* Y2MgSnO6 (R3): r²SCAN hole mass (in the ab plane) 4.4 m_e, hole mass (along c) 3.8 m_e
* CsSrUCl6 (P-31c): r²SCAN+U other spins edge below the valence band top 3.40 eV, other spins edge above the conduction band bottom 0.31 eV
* Tl2Cu3Br8 (C2/m): r²SCAN+rVV10 states at Fermi level with spin-orbit coupling 0.41 per eV per atom
* Sr2MgZn2 (C2/c): r²SCAN elastic constant (C46) -3.5 GPa
* Y8As4PS3 (R-3m): r²SCAN reflectance (450 nm) 29 %, reflectance (550 nm) 24 %, reflectance (633 nm) 21 %, reflectance (650 nm) 19 %
* Sc2ZrAu2 (P4/mbm): r²SCAN shear modulus 34.9 GPa, Young's modulus 94.9 GPa, Poisson ratio 0.36, density 9.25 g/cm³, hydrostatic bulk modulus 110 GPa, universal anisotropy index 0.78
* K3Pu2ZrS6 (C2/m): HSE calculated band gap 0.00 eV
* RbAgPuS3 (P21/m): r²SCAN+rVV10 shifted to the HSE06 gap refractive index at 589 nm (at 17° from c) 2.34, refractive index at 589 nm (at 35° from a) 2.65, refractive index at 589 nm (along b) 2.70
* RhB (P63/mmc): r²SCAN interband ε2 (0.5 eV) 0.00, interband ε2 (0.75 eV) 0.56, interband ε2 (1 eV) 11, interband ε2 (1.25 eV) 18, interband ε2 (1.5 eV) 16, interband ε2 (2 eV) 12
* YbSe4Br6 (P-1): r²SCAN+rVV10 mean Bader charge (Yb) 1.86 e, mean Bader charge (Se) 0.31 e, mean Bader charge (Br) -0.52 e
* Ga2Hf5N3 (R-3m): r²SCAN permittivity at 633 nm (ε1) 4.5, permittivity at 633 nm (ε2) 26
* GdNbO4 (I41/a): r²SCAN electrons per atom (filled shells, Gd 5d) 1.1, band centre from the valence band top (filled shells, Gd 5d) -2.80 eV, electrons per atom (filled shells, Gd 4f) 7.1, band centre from the valence band top (filled shells, Gd 4f) -2.01 eV, electrons per atom (filled shells, Nb 4d) 2.6, band centre from the valence band top (filled shells, Nb 4d) -3.28 eV